{"compound": "Nb₃Se₆Ti", "space_group": "P6₃22", "method": "r2SCAN+rVV10", "volume [Å³/atom]": 20.4}
{"compound": "Ca₇GeMn₈Nb₈O₄₈Y₈", "space_group": "P1", "method": "r2SCAN meta-GGA", "volume [Å³/atom]": 12.2}
{"compound": "FeNi₂O₆Sb", "space_group": "R3", "method": "HSE06 hybrid DFT", "volume [Å³/atom]": 10.4}
{"compound": "WMn4Ge4", "space_group": "I4/m", "method": "r2SCAN meta-GGA", "volume [Å³/atom]": 16.3}